DFT results

With r²SCAN+rVV10, we obtain for orthorhombic ScAlN$_{2}$(110) [wurtzite (10-10)] covered by fcc Ag(111), fit 4 (remark: this method failed a lab check: work of separation) a work per unit area to separate the interface into two free surfaces of 1.36 J m-2.

Calculations on L21 Co$_{2}$FeAl(110) covered by cubic ZrRh$_{3}$(110) with r²SCAN+rVV10 yield a work per unit area to separate the interface into two free surfaces of 4.55 J m-2, a closest atomic contact across the interface of 2.45 angstrom and a work function of ZrRh$_{3}$ minus that of Co$_{2}$FeAl of -0.368 eV.

With r²SCAN+rVV10, we obtain for R-3m MoB2(10-14) on Fm-3m TiC(100) a work per unit area to separate the interface into two free surfaces of 2.96 J m-2, a closest atomic contact across the interface of 1.60 angstrom and a work function of MoB$_{2}$ minus that of TiC of 0.234 eV.

Calculations on cubic Si(100) covered by orthorhombic BaI$_{2}$(100) with r²SCAN+rVV10 yield a work per unit area to separate the interface into two free surfaces of 0.749 J m-2, a closest atomic contact across the interface of 2.68 angstrom and an interfacial dipole of -0.525 eV.

With r²SCAN+rVV10, we obtain for cubic Ar(111) covered by orthorhombic Zn$_{2}$SnO$_{4}$(101) [spinel (111)], fit 2 a work per unit area to separate the interface into two free surfaces of 0.231 J m-2, a closest atomic contact across the interface of 2.93 angstrom and an interfacial dipole of 0.336 eV.

Calculations on Fm-3m Au(111) on Cmce BaSiN2(010) with r²SCAN+rVV10 (remark: this method failed a lab check: work of separation) yield a work per unit area to separate the interface into two free surfaces of 0.906 J m-2.

With r²SCAN+rVV10, we obtain for I4/mmm La2BiO2(101) on P63/mmc Zr(10-11), fit 2 a work per unit area to separate the interface into two free surfaces of 2.44 J m-2, a closest atomic contact across the interface of 2.07 angstrom and a work function of La$_{2}$BiO$_{2}$ minus that of Zr of -0.597 eV.

With r²SCAN+rVV10, we obtain for cubic TaN(100) covered by cubic VN(100) a work per unit area to separate the interface into two free surfaces of 1.85 J m-2, a closest atomic contact across the interface of 2.02 angstrom and a work function of VN minus that of TaN of 0.769 eV.

With r²SCAN+rVV10, we obtain for P4/nmm LaSF(001) on Fm-3m MgO(100), fit 2 a work per unit area to separate the interface into two free surfaces of 0.355 J m-2, a closest atomic contact across the interface of 3.02 angstrom and an interfacial dipole of 0.287 eV.

With r²SCAN+rVV10, we obtain for tetragonal ScVO$_{4}$(110) covered by cubic GeTe(100) a work per unit area to separate the interface into two free surfaces of 0.295 J m-2, a closest atomic contact across the interface of 2.01 angstrom and an interfacial dipole of -0.793 eV.

With r²SCAN+rVV10, we obtain for P4/mmm MnPd(110) on I4/mcm Co2B(110) a work per unit area to separate the interface into two free surfaces of 3.55 J m-2, a closest atomic contact across the interface of 2.46 angstrom and a work function of MnPd minus that of Co$_{2}$B of -0.632 eV.

Calculations on P4/mmm MnIr(101) on I41/amd TaBO4(110) with r²SCAN+rVV10 (remark: this method failed a lab check: work of separation) yield a work per unit area to separate the interface into two free surfaces of 1.63 J m-2.

With r²SCAN+rVV10, we obtain for cubic CaO(100) covered by tetragonal WSi$_{2}$(001) (remark: this method failed a lab check: work of separation) a work per unit area to separate the interface into two free surfaces of 0.938 J m-2.

With r²SCAN+rVV10, we obtain for orthorhombic Al$_{4}$CO$_{4}$(010) covered by orthorhombic Cu$_{2}$GeTe$_{3}$(121) (remark: this method failed a lab check: work of separation) a work per unit area to separate the interface into two free surfaces of 0.890 J m-2.

With r²SCAN+rVV10, we obtain for tetragonal ScVO$_{4}$(101) covered by hexagonal CuAlO$_{2}$(10$\bar{1}$0) a work per unit area to separate the interface into two free surfaces of 0.912 J m-2, a closest atomic contact across the interface of 2.03 angstrom and an interfacial dipole of 1.44 eV.

With r²SCAN+rVV10, we obtain for fcc Co(111) covered by fcc Al(111) a work per unit area to separate the interface into two free surfaces of 3.72 J m-2, a closest atomic contact across the interface of 2.30 angstrom and a work function of Al minus that of Co of -1.08 eV.

With r²SCAN+rVV10, we obtain for Pnma BaI2(100) on Fm-3m KF(100) a work per unit area to separate the interface into two free surfaces of 0.133 J m-2, a closest atomic contact across the interface of 3.41 angstrom and an interfacial dipole of 0.222 eV.

Calculations on orthorhombic NiSi(111) covered by fluorite-type PtIn$_{2}$(110) with r²SCAN+rVV10 yield a work per unit area to separate the interface into two free surfaces of 2.41 J m-2, a closest atomic contact across the interface of 2.37 angstrom and a work function of PtIn$_{2}$ minus that of NiSi of -0.0505 eV.

With r²SCAN+rVV10, we obtain for Pm-3m SrTiO3(110) on F-43m CdTe(110) a work per unit area to separate the interface into two free surfaces of 0.323 J m-2, a closest atomic contact across the interface of 2.27 angstrom and an interfacial dipole of -0.216 eV.

Calculations on cubic SrS(100) covered by bcc Cs(100) with r²SCAN+rVV10 (remark: this method failed a lab check: work of separation) yield a work per unit area to separate the interface into two free surfaces of 0.198 J m-2.

Calculations on cubic MgS(100) covered by monoclinic SrAl$_{4}$O$_{7}$(110) with r²SCAN+rVV10 yield a work per unit area to separate the interface into two free surfaces of 1.57 J m-2, a closest atomic contact across the interface of 1.95 angstrom and an interfacial dipole of -0.885 eV.

With r²SCAN+rVV10, we obtain for InSe(0001) (P6$_{3}$/mmc) covered by cubic Rb$_{2}$S(111) a work per unit area to separate the interface into two free surfaces of 0.192 J m-2, a closest atomic contact across the interface of 3.42 angstrom and an interfacial dipole of -1.37 eV.

With r²SCAN+rVV10, we obtain for P213 OsSi(100) on I4/mmm CaO2(001) a work per unit area to separate the interface into two free surfaces of 5.64 J m-2, a closest atomic contact across the interface of 1.64 angstrom and an interfacial dipole of 1.93 eV.

Calculations on Im-3m V(100) on C2/c Cu6Sn5(110) with r²SCAN+rVV10 yield a work per unit area to separate the interface into two free surfaces of 3.52 J m-2, a closest atomic contact across the interface of 2.48 angstrom and a work function of V minus that of Cu$_{6}$Sn$_{5}$ of -0.670 eV.